First-principles data

Formula, Case, Functional, Remark, Result
"OH-terminated α-cristobalite SiO2(101), 4.9 single SiOH/nm²", "reaction O-SiMe2(OMe)* + O3 → O-SiMe(OMe)(OOOMe)* (oxidant's insertion; following O-H* + SiMe2(OMe)2 → O-SiMe2(OMe)* + MeOH; the grafted Si is bonded to one O of the surface), 1.63 nm² supercell", r²SCAN+rVV10, not checked against measurements, ΔE_ads before reaction (negative if bound) -0.34 eV; energy of the product relative to the separated reactants -3.06 eV
H-terminated Si(110) (one H per surface Si atom), "etch step H2O2(g) → H2O (near the surface, with no covalent bond to it) + O (on the site's own Si and its neighbour Si), with the surface's Si-Si parted (the first reaction of H2O2 near the Si-Si back bond of (*Si)(*SiH)2SiF), cell area 1.25 nm²", HSE06-D3(BJ)//r²SCAN+rVV10 with a CCSD(T) cluster correction, not checked against measurements, energy of adsorption before reaction (negative = favourable) -0.25 eV; E(product) − E(separated reactants) -5.26 eV
"Ge(100)-(2×1) with OH-Ge-Ge-H dimers, all oriented the same way along the row", "reaction O-H* + Ta(NMe2)5 → O-Ta(NMe2)4* + HNMe2 (first ligand exchange), 1.28 nm² supercell", RPBE//r²SCAN+rVV10, not checked against measurements, "ΔE_ads before reaction (negative if bound) 1.30 eV; E_rxn (separated products vs. separated reactants) -0.24 eV; reaction energy ΔE, separated reactants → separated products, at the most favorable site found -0.43 eV; energy change from separated reactants to products still adsorbed on the surface 0.22 eV; E_des of the gaseous product -0.47 eV"
(0001) surface of β-Si3N4 covered with NH2 (6.0 nm⁻²) and NH (6.0 nm⁻²), "reaction Al-N-H* + TiCl4 → Al-N-TiCl3* + HCl (next cycle's ligand exchange; following N-H* + AlMe3 → N-AlMe2* + CH4 and then N-AlMe2* + NH3 → N-AlMe(NH2)* + CH4 and then N-AlMe(NH2)* + NH3 → N-Al(NH2)2* + CH4; the grafted Al is bonded to one N and two NH2 of the surface), cell area 1.50 nm²", rev-vdW-DF2//r²SCAN+rVV10, not checked against measurements, pre-reaction adsorption energy (negative = energetically favorable) -1.91 eV; energy of reaction ΔEr (reactants and products both separated) -0.74 eV; relative energy of the adsorbed product state before desorption (separated reactants = 0) -1.09 eV; desorption energy E_des of the gaseous product 0.35 eV